Simulation summary

We ran r²SCAN on Ba2Ga3Sn in Pmm2, orthorhombic and found that its formation energy per atom is -0.6 eV/atom. We ran r²SCAN on Pt12AgZn3 in P4/mmm and found that its formation energy per atom is -0.3 eV/atom. When NbO12P3Sn in R3c, rhombohedral is calculated with r²SCAN, the formation energy per atom is -2.4 eV/atom. We ran r2SCAN+U on CuF6PdZn in C2/c, monoclinic and found that its formation energy per atom is -1.9 eV/atom. When NiRhRu in C2/m, monoclinic is calculated with r²SCAN, the formation energy per atom is 0.1 eV/atom. When CuInSr in P21/m, monoclinic is calculated with r²SCAN, the formation energy per atom is -0.3 eV/atom. When Sc2VMoO6 in R3 is calculated with r2SCAN+U, the formation energy per atom is -3.1 eV/atom. When Cl6CsCuTl in C2, monoclinic is calculated with r2SCAN+U+rVV10, the formation energy per atom is -1.1 eV/atom. When CCoMn2Sn in C2/m, monoclinic is calculated with r²SCAN, the formation energy per atom is 0.0 eV/atom. When Ac3InO6 in Cmc21, orthorhombic is calculated with r²SCAN, the formation energy per atom is -3.2 eV/atom. When K2B2S5 in Pnma is calculated with r2SCAN+rVV10, the formation energy per atom is -0.9 eV/atom. We ran r²SCAN on GeO6RuSr in P-31c, trigonal and found that its formation energy per atom is -1.8 eV/atom. When Rh3S2SnTl in R-3m, rhombohedral is calculated with r²SCAN, the formation energy per atom is -0.5 eV/atom. When Ir5Pt in P4/mmm, tetragonal is calculated with r²SCAN, the formation energy per atom is 0.0 eV/atom. We ran r²SCAN on Mn4PtTa in F-43m, cubic and found that its formation energy per atom is -0.1 eV/atom. We ran r²SCAN on CScTeY in P-3m1, trigonal and found that its formation energy per atom is -1.0 eV/atom. When C9H19B10N in P-1 is calculated with r2SCAN+rVV10, the formation energy per atom is -0.1 eV/atom. We ran r2SCAN+rVV10 on ordered Ba3BiSb0.5P0.5 in P21/c, monoclinic and found that its formation energy per atom is -1.2 eV/atom. When B2Pt3 in R-3c, rhombohedral is calculated with r²SCAN, the formation energy per atom is -0.2 eV/atom. We ran r²SCAN on CaHf2Ir2 in I4/mmm, tetragonal and found that its formation energy per atom is -0.8 eV/atom. We ran r2SCAN+rVV10 on Br8PbPuRb2 in P2/m, monoclinic and found that its formation energy per atom is -1.5 eV/atom. We ran r²SCAN on Ca2Cl2HgO10Te4 in P-1, triclinic and found that its formation energy per atom is -1.6 eV/atom. When MgRh2Sc3 in P4/mmm, tetragonal is calculated with r²SCAN, the formation energy per atom is -0.7 eV/atom. We ran r²SCAN on HfCrSi2 in Pbam and found that its formation energy per atom is -0.5 eV/atom. When BrCl6Nb3S in P3m1, trigonal is calculated with r2SCAN+rVV10, the formation energy per atom is -1.6 eV/atom. When AgIrLa4 in F-43m, cubic is calculated with r²SCAN, the formation energy per atom is -0.4 eV/atom. When C4H16Mn2N2O14P2 in P21/c, monoclinic is calculated with r2SCAN+U+rVV10, the formation energy per atom is -1.2 eV/atom. When Al3Ir2RhZr3 in P-62m, hexagonal is calculated with r²SCAN, the formation energy per atom is -1.0 eV/atom. When RbCuAuBr6 in P1 is calculated with r2SCAN+U+rVV10, the formation energy per atom is -0.6 eV/atom. We ran r²SCAN on Ge2Mg6Si in Immm, orthorhombic and found that its formation energy per atom is -0.3 eV/atom. When Ga2Mg8Zn3 in Cmmm, orthorhombic is calculated with r²SCAN, the formation energy per atom is -0.1 eV/atom. When Rh4Sn4Y3 in Immm, orthorhombic is calculated with r²SCAN, the formation energy per atom is -0.7 eV/atom.